Calculated properties

Formula; Symmetry; Theory; Result
Cs2PtU3O12; R-3m; r2SCAN; "Pt–O nearest-neighbor distance 1.98 Å; U–O nearest-neighbor distance 2.00 Å; Cs–O nearest-neighbor distance 3.36 Å"
Rb3Pm3PaS8; R-3m; r2SCAN+rVV10 shifted to the HSE06 gap; "long-wavelength limit of the optical refractive index n_∞ 2.09; ε_∞ 4.37; optical constant n at 589 nm 2.12; optical birefringence (λ → ∞) 0.144; refractive-index anisotropy at 589 nm 0.153; energy at which direct absorption first reaches 1 per micrometre 1.96 eV"